First-principles data

compound, system, functional, remark, result
"Si(100)-(2×1), with one H on each dimer atom", "band of the antisymmetric C-H stretch of CH3 bonded to Al (4 modes per cell) at the reacting site after the step Si-H* + AlMe3 → Si-AlMe2* + CH4, 1.2 nm² cell", rev-vdW-DF2, the product may have lower forms, mean bond length ⟨r⟩ of the stretching bonds 1.104 Å
amorphous SiO2 with 4.1 OH per nm², "band of the Si-O stretch of OH bonded to Si (mixed with the motion of the slab's own bonds; the lower in wavenumber of 2 such; one mode per cell) at the reacting site before the step O-H* + SiCl4 → O-SiCl3* + HCl, 1.5 nm² cell", r2SCAN+rVV10, "one small patch, and a learned potential made the glass", mean bond length ⟨r⟩ of the stretching bonds 1.633 Å; Cartesian harmonic force constant k coupling the two atoms along their bond 25.9 eV/Å²